Calculated properties

At the r2SCAN meta-GGA level, YTa4C4 (space group I4/m) shows a DOS at the Fermi level (SOC included) of 0.21 per eV per atom and a cohesive energy with SOC of 7.86 eV per atom. At the HSE06 hybrid DFT level, H2TeCl6 (space group C2/c) shows a theoretical minimum vertical gap between the valence and conduction bands of 3.80 eV, a theoretical E_gap with SO coupling of 3.53 eV and a theoretical spin-orbit-corrected direct band-gap energy of 3.53 eV.